{"compound": "C4H6N4O", "space_group": "P2_1/c", "method": "r2SCAN+rVV10", "occupation n_2p per N atom": 3.8, "centre of gravity of the occupied N 2p states with respect to the top of the valence band [eV]": -5.34}
{"compound": "TlBaVF6", "space_group": "P3m1", "method": "r2SCAN+U", "occupation n_6s per Tl atom": 1.9, "centre of gravity of the occupied Tl 6s states with respect to the top of the valence band [eV]": -3.23, "occupation n_6p per Tl atom": 0.4, "centre of gravity of the occupied Tl 6p states with respect to the top of the valence band [eV]": -5.04, "occupation n_5p per Ba atom": 5.9, "centre of gravity of the occupied Ba 5p states with respect to the top of the valence band [eV]": -11.90}
{"compound": "TiMn5Al4", "space_group": "P4/mmm", "method": "r2SCAN", "occupation n_3d per Ti atom": 3.0, "occupied Ti 3d band center relative to the Fermi level [eV]": -1.69, "occupation n_3d per Mn atom": 5.8, "occupied Mn 3d band center relative to the Fermi level [eV]": -2.69, "occupation n_3p per Al atom": 2.5, "occupied Al 3p band center relative to the Fermi level [eV]": -3.83}
{"compound": "Zr3Co", "space_group": "Pnma", "method": "r2SCAN", "occupation n_4d per Zr atom": 3.1, "occupied Zr 4d band center relative to the Fermi level [eV]": -1.73, "occupation n_3d per Co atom": 7.9, "occupied Co 3d band center relative to the Fermi level [eV]": -2.14}
{"compound": "C8H8BrNO2", "space_group": "P2_1", "method": "r2SCAN+rVV10", "occupation n_2p per C atom": 2.7, "centre of gravity of the occupied C 2p states with respect to the top of the valence band [eV]": -5.61, "occupation n_1s per H atom": 0.6, "centre of gravity of the occupied H 1s states with respect to the top of the valence band [eV]": -6.50, "occupation n_2p per O atom": 4.4, "centre of gravity of the occupied O 2p states with respect to the top of the valence band [eV]": -4.74}
{"compound": "BaMgPt2Ga", "space_group": "I-4m2", "method": "r2SCAN", "occupation n_5p per Ba atom": 6.0, "occupied Ba 5p band center relative to the Fermi level [eV]": -13.40, "occupation n_5d per Pt atom": 9.3, "occupied Pt 5d band center relative to the Fermi level [eV]": -3.24, "occupation n_4s per Ga atom": 1.5, "occupied Ga 4s band center relative to the Fermi level [eV]": -6.45}
{"compound": "BaPdCu", "space_group": "P-6m2", "method": "r2SCAN", "occupation n_5p per Ba atom": 6.0, "occupied Ba 5p band center relative to the Fermi level [eV]": -13.57, "occupation n_4d per Pd atom": 9.6, "occupied Pd 4d band center relative to the Fermi level [eV]": -2.62, "occupation n_3d per Cu atom": 9.8, "occupied Cu 3d band center relative to the Fermi level [eV]": -2.54}
{"compound": "Ti8CrBi2", "space_group": "Immm", "method": "r2SCAN", "occupation n_6p per Bi atom": 3.9, "occupied Bi 6p band center relative to the Fermi level [eV]": -4.07}